Simulation summary

Within r2SCAN+rVV10, a short-circuited SrRuO<sub>3</sub>/PbTiO<sub>3</sub>/SrRuO<sub>3</sub> (001) capacitor with a tetragonal P4mm film and SrO-terminated electrodes (17 cation planes thick, ending in TiO2, cubic perovskite SrRuO3 strained to fit the film, abrupt single-domain model, with Hf in place of all the outermost cations at its top interface, polarized toward the top interface) (remark: not checked against measurements) is found to have an out-of-plane strain at the film center relative to bulk with the same in-plane lattice parameters of -3.2 % and an average out-of-plane polar cation–anion displacement in the bulk of 0.41 Å.